With HISS, we obtain for the O2 interstitial in amorphous In2O3 (at a site beside a void where it rests at charge 0 as a triplet O2 molecule, with O bonded to no metal, and O bonded to no metal, Fermi level at the conduction band minimum, against O2 gas) (remark: a learned potential made the glass; not checked against measurements, and a related check on crystals missed; without dispersion; one site in one model) a charged-state formation energy (q = 0) of 0.84 eV and a charged-state formation energy (q = -1) of 0.76 eV.
With r²SCAN+rVV10//rev-vdW-DF2, we obtain for N/Ti-terminated TiN(100) with adsorbed CH3C(CH3)N (remark: the same calculation in rev-vdW-DF2 missed its lab check) a formation energy referenced to gas-phase CH4, NH3 and H2 of 2.80 eV.
With r2SCAN, we obtain for substitutional N on the O site in amorphous Ga-Zn-O (Ga:Zn = 1:5) (at an O site originally bonded to Zn at 1.93 Å, Zn at 1.95 Å, Zn at 1.95 Å, Zn at 2.02 Å, Fermi level at the conduction band minimum, against ½N2 and ½O2) (remark: a learned potential made the glass; not checked against measurements, and a related check on crystals missed; one site in one model) a charged-state formation energy (q = -1) of 3.80 eV.
With r2SCAN, we obtain for Hf-site Si near the a-HfO2/a-InGaZnO4 interface (2.5 Å into the amorphous HfO2 from interface 2, at a site bonded to 6 O, Fermi level at the VBM of amorphous InGaZnO4, against Si and hcp Hf) (remark: one site in one model; includes a wider rearrangement of the stack; not checked against measurements) a ΔH_f (q = +2) of 1.52 eV, a ΔH_f (q = +1) of 2.35 eV and a ΔH_f (q = 0) of 2.49 eV.
With HSE06, we obtain for O interstitial close to the Si(110)/SiO2 interface (0.3 Å into the Si from interface 1, bonded to 3 Si at charge +2, bonded to 2 Si at charge 0, Fermi level at the VBM of Si, against O2 molecules) (remark: one site in one model; not checked against measurements) a ΔH_f (q = 0) of -3.92 eV.
With HSE06, we obtain for substitutional N on the O site in amorphous In-Ga-O (In:Ga = 1:2) (at an O site originally bonded to Ga at 1.88 Å, Ga at 1.91 Å, Ga at 1.95 Å, Fermi level at the conduction band minimum, against ½N2 and ½O2) (remark: a learned potential made the glass; not checked against measurements, and a related check on crystals missed; a single hole may be bound too weakly; one site in one model) a charged-state formation energy (q = 0) of 4.38 eV.
Calculations on CH2C adsorbed on the Mo (111) facet with optB88-vdW//rev-vdW-DF2 (remark: the same calculation in rev-vdW-DF2 missed its lab check) yield a reaction energy of formation from gaseous CH4 and gaseous H2 of 1.43 eV.
With rev-vdW-DF2, we obtain for CH2 adsorbed on Si-terminated CoSi2(111) precovered with 5.4 Cl per nm² (1.12 nm² cell) (remark: this method missed its lab check on clean surfaces; the surface itself rearranges; the layer rearranges into a lower form than its reference) a reaction energy of formation from gaseous CH4 and gaseous H2 of 0.71 eV and a weakening of adsorption relative to the clean surface (positive if weaker) of -0.08 eV.
Calculations on CH2C adsorbed on Si-terminated TaSi2(10-12) with optB88-vdW//rev-vdW-DF2 (remark: the same calculation in rev-vdW-DF2 missed its lab check) yield a reaction energy of formation from gaseous CH4 and gaseous H2 of 1.81 eV.
With r²SCAN+rVV10//rev-vdW-DF2, we obtain for cyclo[CCCHCHCH] adsorbed on Si/Ti-terminated C54-TiSi2(131) (axes a < b < c) (remark: the same calculation in rev-vdW-DF2 missed its lab check) a reaction energy of formation from gaseous CH4 and gaseous H2 of 5.20 eV.
With optB88-vdW//rev-vdW-DF2, we obtain for Pt(cyclo[CCHCHCHCH])(CH3)3 adsorbed on Si-terminated PtSi(011) (axes b < a < c) (remark: the same calculation in rev-vdW-DF2 missed its lab check) a reaction energy of formation from solid platinum, gaseous CH4 and gaseous H2 of 7.41 eV.
Calculations on RuH(PF3) adsorbed on Ru/Si-terminated CsCl-type RuSi(110) with r²SCAN+rVV10//rev-vdW-DF2 (remark: the same calculation in rev-vdW-DF2 missed its lab check) yield an E_f (vs. Ru(s), HF(g), PH3(g), H2(g)) of -2.38 eV.
With HSE06, we obtain for O interstitial in an amorphous In-Zn mixed oxide (In:Zn = 1:1 by moles of metal) (at a site where it rests at charge 0 as a peroxide ion, with O bonded to Zn at 1.94 Å, In at 2.22 Å, Zn at 2.38 Å, and O bonded to Zn at 1.95 Å, In at 2.28 Å, Zn at 2.47 Å, Fermi level at the conduction band minimum, against ½O2) (remark: a learned potential made the glass; not checked against measurements, and a related check on crystals missed; a single hole may be bound too weakly; one site in one model) a charged-state formation energy (q = -1) of 1.03 eV.
With HSE06 (relaxed in HSE06), we obtain for Cl interstitial in amorphous In-Ga-Zn-O (In:Ga:Zn = 1:3:2) (at a site where it rests at charge -1 as a chloride ion, with Cl bonded to Zn at 2.35 Å, In at 2.54 Å, In at 2.67 Å, Fermi level at the conduction band minimum, against ½Cl2) (remark: a learned potential made the glass; not checked against measurements; one site in one model) a charged-state formation energy (q = -1) of -0.57 eV.
Calculations on N_O in a-InGaZnO4 (at an O site originally bonded to Ga at 2.02 Å, In at 2.11 Å, In at 2.16 Å, In at 2.29 Å, Fermi level at the conduction band minimum, against ½N2 and ½O2) with HISS (remark: a learned potential made the glass; not checked against measurements, and a related check on crystals missed; one site in one model) yield a charged-state formation energy (q = -1) of 3.82 eV.
Calculations on Si(CH3)2(OC(CF3)(CHC(CF3)(O)))/Ir(111) with RPBE//rev-vdW-DF2 (remark: the same calculation in rev-vdW-DF2 missed its lab check) yield a formation energy with gas-phase CH4, SiH4, H2O, HF and H2 molecules as reference of 11.50 eV.